Calculated properties

We ran r2SCAN on K2GeTe4 (Pnma) and found that its formation energy from the elements is -0.7 eV/atom.

When GaMgSbSe (Pmm2) is calculated with r2SCAN+rVV10, the mass density is 4.45 g cm⁻³, the formation energy ΔEcp relative to the most competing phases is 83 meV atom⁻¹ and the E_coh is 3.34 eV/atom.

When Ag2TaNbO6 (R3) is calculated with r2SCAN+rVV10, the formation energy from the elements is -2.2 eV/atom.

We ran HSE06 on Lu3YO6 (Ia-3) and found that its calculated band gap is 5.5 eV.